Calculated properties

sodium tetrabromogallate (#62), V_Na (q = 0), 24-atom cell by DD-RSH-CAM (remark: doubtful: the run may have ended in a false, metastable or unconverged electronic or spin state) => calculated widest gap near the Fermi level 5.371 eV, calculated gap between filled and empty levels 0.000 eV, largest spin moment on one atom 0.252 μB
Fe5Co3Pt2 (P4/mmm), (101) surface, 10.8 Å film by HSE06 => magnetic moment 2.22 μB/atom
HfW3Mo4N8 (Pm), C substituting for N (site 2 of 8), 1 in 16 by r2SCAN => lattice constant a 5.042 Å, lattice constant b 2.883 Å, lattice constant c 11.37 Å, mean distance from the doped site to its 6 nearest neighbours 2.205 Å, change in volume per atom 0.388 %
CNbTa (#156) by PBEsol => density of states within about 0.2 eV of the Fermi level 0.304 states/eV per atom
AsBa3Na3Sb2 (#189), V_Sb (q = 0), 27-atom cell, from the pure elements by PET-OMat-S (machine-learned potential) => formation energy 3.11 eV
Cs3KAc4Cl16 (R-3m) by HSE06 => density 3.886 g/cm³, mean distance to the nearest neighbour 3.042 Å, lattice constant a 10.46 Å, lattice constant c 25.89 Å, mean distance from K to its 8 nearest neighbours 3.312 Å, mean distance from Cs to its 8 nearest neighbours 3.446 Å
ZnHfN2 (P3m1), Si substituting for N (6-fold site), 1 in 18 by HSE06 (remark: doubtful: it includes the strain energy of another functional's geometry) => substitution energy 4.88 eV
hexagonal magnesium boron nitride by HSE06 => calculated widest gap near the Fermi level 2.558 eV, calculated gap between filled and empty levels 2.558 eV
GaPtZr4 (#124) by HSE06 (remark: doubtful: it includes the strain energy of another functional's geometry) => formation energy -0.67 eV/atom
iron (#225), (1 1 1) surface plane, 5.9 Å film by PBEsol (remark: doubtful) => largest spin moment on one atom 1.326 μB
AsBiCoO5 (#2), V_O (q = 0) (site 1 of 5), 32-atom cell, from the pure elements by r²SCAN+rVV10 => formation energy 2.75 eV
Sr2Pd4AuGa3 (P-4m2), Zn substituting for Ga (5-fold site), 16.7% Zn by WC => density of states within about 0.4 eV of the Fermi level 0.445 states/eV per atom
Al6TaTi5 (#65), V_Ti (q = 0) (next to 8 Al and 4 Ti), 36-atom cell by PBEsol => density of states within about 0.4 eV of the Fermi level 0.812 states/eV per atom
Co3Mn4Ni (#139), (1 0 0) surface plane, 6.0 Å film by PBEsol => work function 4.78 eV
Hf7Si8Zr (#8) by PBEsol => formation energy -0.92 eV/atom
Fe2MoV (#123) by PBEsol => lowest optical phonon at the zone centre (negative if imaginary) 142.3 cm⁻¹
I6InLu (#5), 2D sheet, 1 layer by LDA (remark: doubtful: it includes the strain energy of another functional's geometry) => formation energy -1.23 eV/atom
BaTa2As2O11 (R-3m), Ge substituting for As, 12.5% Ge by r²SCAN+D3(BJ) => calculated widest gap near the Fermi level 3.192 eV, calculated gap between filled and empty levels 0.000 eV
CsTe2Ti (#15) by sX-LDA => calculated band gap 1.78 eV
chalcopyrite zinc tin arsenide (#122), W_Zn, 1 in 8 by r2SCAN => lattice constant a 5.885 Å, lattice constant c 11.80 Å, mean distance from the doped site to its 4 nearest neighbours 2.418 Å, change in volume per atom 0.948 %
BaCa3Pd (I4mm), neutral Ca-on-Ba antisite, 25-atom cell by r2SCAN => calculated gap between filled and empty levels 0.000 eV
Cu4PdPt4 (#139) by PET-OMAD-S (machine-learned potential) => elastic constant C44 87.66 GPa, Poisson's ratio (Hill average) 0.365, longitudinal speed of sound in a polycrystal 4.322 km/s, transverse speed of sound in a polycrystal 1.994 km/s, elastic Debye temperature 281.1 K
Rb2WF4Cl2 (C2/m), Se substituting for Cl, 1 in 8 by r2SCAN => lattice constant a 12.26 Å, lattice constant b 6.262 Å, lattice constant c 5.119 Å, mean distance from the doped site to its nearest neighbour 2.345 Å, change in volume per atom 1.892 %
GeN4Si2 (#11), (0 1 0) surface plane, 7.4 Å film by r2SCAN => surface energy 2.75 J/m2
Hf3Mn2Pd (P4/mmm), (110) surface, 4.5 Å film by PBEsol+DMFT => largest lasting moment of a d shell in the paramagnet 1.956 μB, largest instantaneous moment of a d shell 2.686 μB, mass enhancement of the quasiparticles 2.829
NpSi (#63), (0 0 1) surface plane, 10.2 Å film by r2SCAN => calculated band gap 0.00 eV
Pt2Pd3 (I4/mmm), Li substituting for Pd (next to 8 Pd and 4 Pt), 1 in 15 by r2SCAN => lattice constant a 2.759 Å, lattice constant c 19.58 Å, mean distance from the doped site to its 12 nearest neighbours 2.728 Å, change in volume per atom -0.756 %
SrCrNiP2 (I-4m2), (100) surface, 15.2 Å film by PBEsol (remark: doubtful) => work function 3.95 eV
La3N2S (#164), C_i (q = 0), 24-atom cell, from the pure elements by r²SCAN+SOC => formation energy 0.84 eV
BrF4Li (#82) by HSE06 => lattice constant a 6.571 Å, lattice constant c 4.594 Å
IrGe4 (Ccce), (001) surface, 11.4 Å film by PBEsol => density of states within about 0.2 eV of the Fermi level 0.463 states/eV per atom
AgCu2SbSe4 (I-42m), Hg substituting for Ag, 1 in 4 by PBEsol => density of states within about 0.4 eV of the Fermi level 0.337 states/eV per atom